Simulation summary

Q: What does r2SCAN meta-GGA give for a (11̄1) slab of Cd₁₅Be₄InS₂₀ [P1]?
A: The surface energy is 0.55 J m⁻².

Q: What does r2SCAN meta-GGA give for a (011̄2) slab of Sr₂SnSe₃ [P3̄m1]?
A: The surface energy is 0.31 J m⁻².

Q: What does r2SCAN+rVV10 give for a (001) slab of BS [C2/m]?
A: The surface energy is 0.15 J m⁻².

Q: What does r2SCAN+rVV10 give for a (103) slab of RbSrBi [P4/nmm]?
A: The surface energy is 0.34 J m⁻².

Q: What does r2SCAN+U+rVV10 give for a (111) slab of CuMg(OH)₃ [P2₁2₁2₁]?
A: The surface energy is 0.65 J m⁻².

Q: What does r2SCAN meta-GGA give for a (101̄1) slab of TiBeGe [P6₃/mmc]?
A: The surface energy is 1.83 J m⁻².

Q: What does r2SCAN meta-GGA give for a (112̄0) slab of Ag₂GaO₃ [P6₃/mcm]?
A: The surface energy is 0.57 J m⁻².

Task: estimate the r2SCAN meta-GGA result for a (011̄1) slab of Sr₃HfTiGeO₉ [P3m1].
Answer: surface energy 1.26 J m⁻²